DFT results

wurtzite GaN (space group P63mc), Cd on Ga's site next to Zn on Ga's site, charge -1, spin 1/2, about C1 symmetry, nucleus: Ga with 4 N at 1.92 to 1.95 Å, 1.92 Å from the atom with the most spin
functional: DD-PBE0 on HSE06 geometries
remark: the isotropic part lacks core polarization
⁶⁹Ga isotropic hyperfine coupling: -78.2 MHz
anisotropic part (A∥ − a_iso)/2 of the ⁶⁹Ga hyperfine interaction: -1.88 MHz